Simulation summary

At the PBEsol on HSE06 geometries level, Ni replacing B in BN (F-43m, no. 216) (charge +1, spin 1, about Cs symmetry) shows a total spin population on the B atoms of 0.08 electrons, a total spin population on the N atoms of 0.90 electrons and a total spin population on the Ni atoms of 1.03 electrons.
At the DD-PBE0 on HSE06 geometries level, a pair made of Be replacing Si and B replacing C in 4H-SiC (P6_3mc, no. 186) (4H polytype, charge -2, spin 1/2, on the hexagonal site of Si and the quasi-cubic site of C, about Cs symmetry) shows a total spin population on the B atoms of 0.48 electrons, a total spin population on the Be atoms of 0.16 electrons, a total spin population on the C atoms of 0.25 electrons and a total spin population on the Si atoms of 0.11 electrons.